First-principles data

a free-standing (101) film of 8 cation layers cut from polar orthorhombic (Pca21) ZrO2, polar axis c, with 1 HF taken up on each face per 37 Å² cell / r2SCAN on r2SCAN+rVV10 geometries (remark: not checked against measurements) / parent bulk phase energy with the monoclinic (P21/c) bulk set to zero: 50.0 meV per cation